Calculated properties

- orthorhombic Al4GaN5 (space group #71): HLE16 mean high-frequency relative permittivity 5.265, zero-frequency electronic refractive index (directional average) 2.295
- In2Al2P3As (space group Fmm2): PBEsol mean high-frequency relative permittivity 10.02, zero-frequency electronic refractive index (directional average) 3.165
- monoclinic SrCaPbSnO6 (space group #7): r²SCAN mean high-frequency relative permittivity 4.732, zero-frequency electronic refractive index (directional average) 2.175
- monoclinic Cd2Zn2SeTe3 (space group #8): r²SCAN (remark: doubtful) mean high-frequency relative permittivity 7.538, zero-frequency electronic refractive index (directional average) 2.745
- CsAg2TlCl4 (space group P2/m), on the lattice of CsK2TlCl4: AK13 mean high-frequency relative permittivity 2.604, zero-frequency electronic refractive index (directional average) 1.614
- Sr4S3O (space group C2/m): r²SCAN mean high-frequency relative permittivity 4.271, zero-frequency electronic refractive index (directional average) 2.067
- tetragonal BeAg2TiSe4 (space group #121): r²SCAN+D3(BJ) (remark: doubtful) mean high-frequency relative permittivity 8.502, zero-frequency electronic refractive index (directional average) 2.916
- tetragonal PoAl2S4 (space group #87): r²SCAN mean high-frequency relative permittivity 5.854, zero-frequency electronic refractive index (directional average) 2.419, refractive index difference ne − no -0.455